We ran LDA on the B2 uranium monoantimonide(1 1 0) surface (10.4 Å slab) and found that its magnetic moment per atom is 1.34 μB/atom. We ran LDA on the AlCoIr2(11-20) surface [P3m1, No. 156] (5.4 Å slab) and found that its magnetic moment per atom is 0.36 μB/atom. When a Ge-on-In substitution in InPtCoHf [R3m, No. 160] (substitution level 1/8) is calculated with r2SCAN, the electronic density of states near the Fermi level (within about 0.4 eV) is 0.207 states/eV per atom, the M_tot per cell is 0.013 μ_B and the largest on-site spin moment is 1.715 μ_B. When the (11-20) surface of Mg2Cd3SSe4 [R3m] (4.2 Å film) is calculated with HISS, the ionization potential is 6.94 eV. When the K3Sb2(1 1 0) surface [C2/c, No. 15] (19.3 Å slab) is calculated with vdW-DF3-opt2, the electronic density of states near the Fermi level (within about 0.2 eV) is 0.522 states/eV per atom. When Cu substituting for Si in Mg2SiO4 [Fd-3m] (1 in 8) is calculated with HSE06 (remark: doubtful: it includes the strain energy of another functional's geometry), the substitutional energy is 10.77 eV. When Y4PdAg2Ga [R-3m] is calculated with r2SCAN, the electronic density of states near the Fermi level (within about 0.4 eV) is 0.607 states/eV per atom. We ran HSE12s on neutral B in an interstitial position in Co5Nb [F-43m, No. 216] (supercell size: 24 atoms) and found that its electronic density of states near the Fermi level (within about 0.4 eV) is 0.289 states/eV per atom, its spin polarization P close to the Fermi level is 11.13 %, its M_tot per cell is 34.99 μ_B and its largest on-site spin moment is 2.193 μ_B. We ran optPBE-vdW on a (10-10) film of YPt2Sn (about 12 Å thick, with Au for the outermost Pt) and found that its computed electronic band gap is 0.00 eV. When a Zr-on-Sc substitution (site 2 of 3) in Al2InSc3N6 [Pm, No. 6] (substitution level 1/6) is calculated with MACE-MPA-0 (machine-learned potential), the substitutional energy is 0.78 eV. We ran PBEsol on Hf3Co6B3SiGe2 [Fmm2] (remark: doubtful: it relaxed to a cell whose proportions differ from the given one's by over 8%) and found that its electronic density of states near the Fermi level (within about 0.4 eV) is 0.524 states/eV per atom and its ΔE_mix vs. I4mm HfCo2BSi and I4mm HfCo2BGe is 2.599 meV per atom. When a Hg-on-Cd substitution in chalcopyrite cadmium silicon diarsenide [I-42d, No. 122] (substitution level 1/10) is calculated with vdW-DF3-opt1, the substitutional energy is 0.49 eV. We ran PBEsol on SnMgGeO3 [Cm, No. 8] and found that its strong optical absorption onset E_onset at 10 μm⁻¹ is 2.451 eV, its optical reflectivity at a wavelength of 589 nm is 24.27 %, its refractive index at 589 nm is 2.939, its optical extinction coefficient at a wavelength of 589 nm is 0.081, its refractive index at 193 nm is 1.758 and its optical extinction coefficient at a wavelength of 193 nm is 1.333. We ran HSE06 on V3S4 (trivanadium tetrasulfide) [P6_3/m, No. 176] and found that its electronic density of states near the Fermi level (within about 0.4 eV) is 0.278 states/eV per atom. We ran HSE06 on Hg6ZnCd5Se4Te8 [Fmm2] and found that its computed electronic band gap is 0.50 eV. We ran PBEsol on F substituting for O (site 4 of 4) in K6CuSi2O8 [P-1] (1 in 16) and found that its M_tot per cell is 1 μ_B and its largest on-site spin moment is 0.540 μ_B.